Simulation summary

1. CsTlCl3 [Fm-3m, #225], +1% uniaxial strain along [110]: DFT-LDA (remark: doubtful) me* 0.29 m_e
2. ZrTaN2 [P-6m2, #187], -2.25% uniaxial strain along [11-20]: DFT (PBE) cell length c 5.609 Å, ρ 11.12 g cm⁻³, average nearest-neighbor distance ⟨dNN⟩ 2.217 Å, distance from zirconium to the closest atom in its first coordination shell 2.285 Å, maximum first-shell bond length around zirconium 2.302 Å, mean transverse normal strain 0.534 %
3. double perovskite Ba2CaOsO6: DFT (PBE) (remark: not the ground state) DOS near EF (about ±0.2 eV) 0.483 states/eV per atom, DOS spin polarization near EF 75.86 %, maximum local spin moment 1.149 μB
4. Hf2SnO6 [P-3m1]: PW91 theoretical lowest direct band-gap energy E_dir 3.178 eV